Computed values

| Crystal | Symmetry | Case | Method | Result |
|---|---|---|---|---|
| ordered CaPd2Sn0.5Si1.5 | P-4m2, No. 115 | Al-on-Si substitution (5-fold site), 1/12 substitution | r²SCAN | ΔE_sub 0.1 eV |
| Pd3Zn2O8 | C2/m, No. 12 | (110) slab, 10.0 Å slab | HISS | EA 5.8 eV |
| ordered Mg3In0.5Al0.5 | P4/mmm, No. 123 | Cd-on-Mg substitution (next to 4 In and 8 Mg), 1/24 substitution | r²SCAN+rVV10 | density of states within about 0.4 eV of the Fermi energy 0.389 states/eV per atom |
| FrScSe2 | P63/mmc, No. 194 | - | GGA-PBEsol | formation energy -1.6 eV per atom |